{"formula": "clean copper (100) surface", "case": "ordered monolayer of the phosphonic acid C4H11O3P (R-PO(OH)2 → RPO3* + H2, R = butyl), grafting density 3.94 molecules/nm², 1 per simulation cell", "xc": "rev-vdW-DF2", "remark": "not checked against measurements", "per-molecule reaction energy ΔE_r (from the uncoated surface and gaseous reactant, ΔE_r < 0 favorable) [eV]": -1.54, "ΔE_rxn per unit area (vs uncoated surface + gas, negative if exothermic) [eV/nm²]": -6.1, "bare-substrate work function [eV]": 4.81}